First-principles data

wurtzite-derived Mg2PN3, In dopant on a Mg site, 1 of 16 replaced; DFT-r2SCAN; net μ_spin per cell 1 Bohr magnetons; maximum spin magnetic moment on a single atom 0.169 Bohr magnetons
monoclinic SrGa4O7 (C2/c, #15), Hg dopant on a Ga site (site 1 of 2), 1 of 8 replaced; PBEsol+U; net μ_spin per cell 1 Bohr magnetons; maximum spin magnetic moment on a single atom 0.187 Bohr magnetons
orthorhombic Na2Ga2GeSe6 (Fdd2, #43), In dopant on a Ge site, 1 of 4 replaced; DFT (LDA) (remark: doubtful); net μ_spin per cell 0.438 Bohr magnetons; maximum spin magnetic moment on a single atom 0.041 Bohr magnetons
CdO (R3m), Cu substituting for Cd (site 2 of 3), 1 in 21; DFT-r2SCAN; net μ_spin per cell 1.074 Bohr magnetons; maximum spin magnetic moment on a single atom 0.693 Bohr magnetons
orthorhombic Ga2Al2BN5 (Imm2, #44), Si dopant on a N site (site 1 of 5), dopant: Si, 10%; DFT-r2SCAN (remark: doubtful); net μ_spin per cell 0.200 Bohr magnetons; maximum spin magnetic moment on a single atom 0.075 Bohr magnetons
VAl4O7 (Cmcm), neutral O interstitial, 24-atom cell; r²SCAN+D3(BJ)-ATM; net μ_spin per cell 4 Bohr magnetons; maximum spin magnetic moment on a single atom 1.649 Bohr magnetons
cubic copper(I) tetracyanoborate (P-43m, #215), Co dopant on a Cu site, 1 of 4 replaced; TASK; net μ_spin per cell 2.007 Bohr magnetons; maximum spin magnetic moment on a single atom 2.156 Bohr magnetons
hexagonal Bi2Ge3O9 (P6_3/m, #176), Mn dopant on a Bi site, 1 of 4 replaced; r²SCAN+rVV10; net μ_spin per cell 4 Bohr magnetons; maximum spin magnetic moment on a single atom 3.308 Bohr magnetons
rhombohedral Mg2CeNi9 (R-3m, #166), Fe dopant on a Ni site (site 1 of 3), 1 of 36 replaced; SOGGA (remark: doubtful); net μ_spin per cell 7.875 Bohr magnetons
monoclinic Na2CoSnO4 (P2/m, #10), Bi dopant on a Sn site, 1 of 4 replaced; DFT-r2SCAN; net μ_spin per cell 13 Bohr magnetons; maximum spin magnetic moment on a single atom 2.695 Bohr magnetons
tetragonal Tl2MnSnTe4 (I-42m, #121), neutral Mn vacancy, 32 atoms per supercell; N12 (remark: not the ground state); net μ_spin per cell 13 Bohr magnetons; maximum spin magnetic moment on a single atom 3.961 Bohr magnetons
orthorhombic CaGe2O5 (Pbam, #55), Au dopant on a Ge site (6-fold site), 1 of 8 replaced; DFT (LDA) (remark: doubtful: the moment doesn't fit the electron count, so bands are partly filled on this k-mesh); net μ_spin per cell 0.584 Bohr magnetons; maximum spin magnetic moment on a single atom 0.211 Bohr magnetons
trigonal NbCoTe2 (P3m1, #156), neutral Co vacancy, 36 atoms per supercell; r²SCAN+rVV10; net μ_spin per cell 1 Bohr magnetons; maximum spin magnetic moment on a single atom 0.127 Bohr magnetons
trigonal ordered W0.5Mo0.5SSe (P3m1, #156), Sb dopant on a Se site (next to 3 W), dopant: Sb, 12.5%; TASK (remark: doubtful: the moment doesn't fit the electron count, so bands are partly filled on this k-mesh); net μ_spin per cell 0.875 Bohr magnetons; maximum spin magnetic moment on a single atom 0.112 Bohr magnetons
monoclinic CaP2N4 (Cc, #9), Mo dopant on a P site (site 2 of 2), 1 of 8 replaced; DFT-r2SCAN; net μ_spin per cell 1 Bohr magnetons
wurtz-stannite Ag2CdGeS4, vanadium dopant on an Ag site, 1 of 8 replaced; BEEF-vdW; net μ_spin per cell 3.926 Bohr magnetons; maximum spin magnetic moment on a single atom 2.634 Bohr magnetons
triclinic MoSCl3 (P-1, #2), O dopant on a Cl site (site 2 of 3), 1 of 24 replaced; r²SCAN+rVV10; net μ_spin per cell 7 Bohr magnetons; maximum spin magnetic moment on a single atom 0.764 Bohr magnetons
orthorhombic scandium vanadate (Cmcm, #63), Hf dopant on a vanadium site, 1 of 6 replaced; DFT-r2SCAN; net μ_spin per cell 1 Bohr magnetons; maximum spin magnetic moment on a single atom 0.320 Bohr magnetons
tetragonal Cu2ZnGeTe4 (I-4, #82), Ta dopant on a Cu site (site 2 of 2), 1 of 8 replaced; DFT-PBEsol (remark: doubtful); net μ_spin per cell 0.000 Bohr magnetons; maximum spin magnetic moment on a single atom 0.000 Bohr magnetons
Ga2PbBr6 (R3), neutral Pb-on-Ga antisite (site 1 of 2), 36-atom cell; r²SCAN+rVV10; net μ_spin per cell 1 Bohr magnetons; maximum spin magnetic moment on a single atom 0.342 Bohr magnetons
RbSnCl3 (R-3), neutral Rb vacancy, 30-atom cell; DFT (LDA); net μ_spin per cell 0.989 Bohr magnetons; maximum spin magnetic moment on a single atom 0.174 Bohr magnetons
beta-lithium hexafluorovanadate(III), neutral vanadium antisite on the Li site (site 5 of 5), 60 atoms per supercell; TASK; net μ_spin per cell 16 Bohr magnetons; maximum spin magnetic moment on a single atom 2.640 Bohr magnetons
monoclinic ordered AlP0.125As0.625Sb0.25 (Cm, #8), neutral Al vacancy (site 1 of 8), 32 atoms per supercell; v2-sregTM (remark: doubtful: the moment doesn't fit the electron count, so bands are partly filled on this k-mesh); net μ_spin per cell 0.590 Bohr magnetons; maximum spin magnetic moment on a single atom 0.048 Bohr magnetons
half-Heusler HfIrSb (F-43m, #216), Nb dopant on a Hf site, 1 of 16 replaced; r²SCAN+D3(BJ); net μ_spin per cell 0.926 Bohr magnetons; maximum spin magnetic moment on a single atom 0.593 Bohr magnetons